Computed values

BaTeSe [Imm2, No. 44], neutral V_Se (next to 2 Te), 36-atom supercell, referenced to the pure elements / r2SCAN meta-GGA / defect formation energy 1.11 eV
Sc3Cu6Ga5 [C2/m, No. 12], neutral V_Sc (12-fold site), 28-atom supercell, referenced to the pure elements / r2SCAN meta-GGA / defect formation energy 2.90 eV
Ba2SrIn [P4mm, No. 99], neutral Ba_In, 32-atom supercell, referenced to the pure elements / PET-OMat-S (machine-learned potential) / defect formation energy 1.57 eV
AuInSb [F-43m], neutral Sb-on-Au antisite, 48-atom cell, from the pure elements / r2SCAN+D3(BJ)-ATM+SOC (remark: doubtful) / defect formation energy 0.93 eV
TiMnGaC [P-6m2], neutral Mn vacancy, 32-atom cell, from the pure elements / PET-OMat-S (machine-learned potential) / defect formation energy 2.81 eV
Sr3PdSn3Bi2 [P31m, No. 157], neutral V_Sn, 27-atom supercell, referenced to the pure elements / DFT-LDA (remark: doubtful: it includes the strain energy of another functional's geometry) / defect formation energy 0.99 eV
Y2Pd2Ga3 [C2/m, No. 12], neutral Pd_Y, 28-atom supercell, referenced to the pure elements / vdW-DF-C09 (remark: doubtful: it includes the strain energy of another functional's geometry) / defect formation energy 1.57 eV
Ge6Si5C [Pm], neutral Si-on-Ge antisite (site 5 of 6), 72-atom cell, from the pure elements / r2SCAN meta-GGA / defect formation energy -0.08 eV
Ta2WV3C6 [C2/m, No. 12], neutral v_V (site 1 of 2), 24-atom supercell, referenced to the pure elements / BLYP (remark: doubtful: it includes the strain energy of another functional's geometry) / defect formation energy 3.30 eV
LiCa2NTe [P4/mmm, No. 123], neutral Cu_i, 30-atom supercell, referenced to the pure elements / HSE06 hybrid DFT (remark: doubtful: it includes the strain energy of another functional's geometry) / defect formation energy 2.53 eV
RuCoGaSi [F-43m, No. 216], neutral Ru_Co, 32-atom supercell, referenced to the pure elements / DFT-LDA (remark: doubtful: it includes the strain energy of another functional's geometry) / defect formation energy -0.56 eV
ordered Ba0.75Sr0.25Au [Im-3m, No. 229], neutral Sr_Ba, 32-atom supercell, referenced to the pure elements / r2SCAN meta-GGA / defect formation energy 0.03 eV
AuAgCuIn3 [C2/m], neutral Au-on-Ag antisite, 36-atom cell, from the pure elements / BEEF-vdW (remark: doubtful: it includes the strain energy of another functional's geometry) / defect formation energy -0.29 eV
Ti5CuAl4 [P4/mmm, No. 123], neutral V_Al (site 1 of 2), 40-atom supercell, referenced to the pure elements / r2SCAN+rVV10 / defect formation energy 3.19 eV
Tl5Te2Br [I4/mcm, No. 140], neutral V_Tl (6-fold site), 32-atom supercell, referenced to the pure elements / DFT (PBEsol) (remark: doubtful: a label or description may not fit the structure that was computed) / defect formation energy 0.81 eV
Cd2HgZn3S6 [P3m1, No. 156], neutral Li_i, 36-atom supercell, referenced to the pure elements / BEEF-vdW (remark: doubtful: it includes the strain energy of another functional's geometry) / defect formation energy 0.02 eV